First-principles data

formula, case, functional, remark, C 1s binding energy shift relative to C bonded to 3 H and Al in gas-phase AlMe2(OiPr) [eV]
bare (100)-oriented germanium surface with asymmetric dimers in a primitive (2×2) pattern, "C atom (in C4H10AlO; bonded to 3 H and Al) of the adsorbed product of the step AlMe2(OiPr) → AlMe(OiPr)* + Me*, coverage 0.78 per nm²", PBEsol ΔSCF on r²SCAN+rVV10 geometries, not checked against measurements; the product may have lower forms, -1.09